DFT results

[DFT (LDA)] tetragonal Bi₄Ni (P4/nbm), (101) surface, 9.0 Å thick (remark: doubtful): density of states within about 0.2 eV of the Fermi level = 0.496 states/eV per atom
[rVV10] Mg3RhAg2 (P4/mmm): density of states within about 0.2 eV of the Fermi level = 0.297 states/eV per atom
[BEEF-vdW] orthorhombic GeZr (Pnma), (110) surface, 3.4 Å thick: density of states within about 0.2 eV of the Fermi level = 0.890 states/eV per atom
[DFT-r2SCAN] rhombohedral Cu₄Mg₃Zr (R3̄m): density of states within about 0.2 eV of the Fermi level = 0.409 states/eV per atom
[HISS] CaMgGa2Al, (100) film, about 11 Å thick, with Ge for the outermost Al: density of states within about 0.2 eV of the Fermi level = 0.322 states/eV per atom
[DFT-PBEsol] cubic Br₆Cs₂W (Fm3̄m), (111) surface, 12.2 Å thick: density of states within about 0.2 eV of the Fermi level = 1.306 states/eV per atom
[DFT-PBEsol] orthorhombic HfSiW (Pnma), (100) surface, 3.4 Å thick: density of states within about 0.2 eV of the Fermi level = 0.920 states/eV per atom
[HISS] Nb₅Ta₂, (0001) surface slab, ~13 Å thick ({111} of the parent cubic lattice), outermost Ta replaced by V (remark: doubtful: the result may owe much to the strain of another method's geometry): density of states within about 0.2 eV of the Fermi level = 0.754 states/eV per atom, spin polarisation near the Fermi level = 11.59 %, largest spin moment on one atom = 2.308 μB
[DFT-r2SCAN] cubic Au₂GaZr (Fm3̄m), (110) surface, 9.3 Å thick: density of states within about 0.2 eV of the Fermi level = 0.652 states/eV per atom
[HISS] rhombohedral AlGa₂Ni₄Y (R3̄m): density of states within about 0.2 eV of the Fermi level = 0.331 states/eV per atom
[DFT-PBEsol] PtRh, (101̄1) surface slab, approximately 9 Å thick, {533} in cubic notation: density of states within about 0.2 eV of the Fermi level = 1.776 states/eV per atom
[r2SCAN+SOC] orthorhombic Au₂CsK₂ (Cmc2₁): density of states within about 0.2 eV of the Fermi level = 0.514 states/eV per atom